## elementary step N2* → 2 N* on IrAl(110) with mixed Al/Ir termination
r2SCAN+rVV10//rev-vdW-DF2 results
remark: the same calculation in rev-vdW-DF2 missed its lab check; a much lower path may exist
activation barrier from the adsorbed reactant: 3.07 eV
energy of the transition state relative to the gas-phase reactant: 2.36 eV

## gas-phase reaction Ta(NEt)(OEt)3 → Ta(NEt)(OEt)2 + OEt
ωB97M-V//PBE0-D3(BJ) results
remark: not checked against measurements
bond dissociation enthalpy at 298 K: 465.5 kJ/mol
Gibbs energy of reaction at 298 K and 1 bar: 404 kJ/mol
Gibbs energy of reaction at 500 K and 1 bar: 360 kJ/mol
Gibbs energy of reaction at 700 K and 1 bar: 316 kJ/mol

## vacancy-compensated Yb-doped ZrO2 (monoclinic, P21/c) with 12.5% Yb on cation sites and 3.12% vacancies on O sites, zero pressure, one Zr28Yb4O62 SQS
r²SCAN results
remark: not checked against measurements
shortest edge of the pseudocubic cell: 5.192 Å
middle edge of the pseudocubic cell: 5.245 Å
longest edge of the pseudocubic cell: 5.336 Å

## α-quartz SiO2, Pb dopant on a Si site, total spin moment of 1 μB in the -1 charge state and 0 μB in the -2 charge state
DD-r2SCAN results
mass-weighted displacement ΔQ between the charge states (-1/-2): 11.38 amu^½ Å
largest displacement of an atom between the charge states (-1/-2): 1.16 Å

## MgF2 surface with (110) orientation, ligand transfer F* + HCl → Cl* + HF, which hands Cl to a top Mg atom (originally bonded to 5 F), 1.58 nm² supercell
ωB97M-V//r2SCAN+rVV10 results
remark: r2SCAN+rVV10 missed its lab check on barriers; no saddle was found; the ligand ends on another atom
activation barrier (from the adsorbed state): 1.09 eV

## CHNH on Ir(111)
rev-vdW-DF2 results
net Bader charge on the adsorbate: -0.15 e
work function change on adsorption (one adsorbate per 1.03 nm²): -0.85 eV
highest harmonic wavenumber of the adsorbate: 3389 cm-1

## hydrogen interstitial (H_i) in a-In-Ga-Zn-O with In:Ga:Zn = 1:3:2, 168-atom cell, configuration 2
HSE06 (relaxed in HSE06) + transition-state theory with r2SCAN prefactors results
remark: a learned potential made the glass; the activation energy is too high, to judge by measurements
log10 of the defect's diffusivity in cm²/s (charge +1, at 100 °C): -19.2
log10 of the defect's diffusivity in cm²/s (charge +1, at 200 °C): -15.3
log10 of the defect's diffusivity in cm²/s (charge +1, at 300 °C): -12.7
log10 of the defect's diffusivity in cm²/s (charge +1, at 400 °C): -11.0

## Lu-doped wurtzite GaN with Lu on 41.7% of cation sites, 0 GPa, Ga28Lu20N48 quasirandom supercell, single configuration, one polar domain
r2SCAN+rVV10 results
remark: this method missed its lab check
piezoelectric constant d33: 19.6 pm/V
piezoelectric constant d31: -8.0 pm/V
piezoelectric constant d15: -4.1 pm/V
piezoelectric constant d33,f of a clamped film (along c): 9.53 pm/V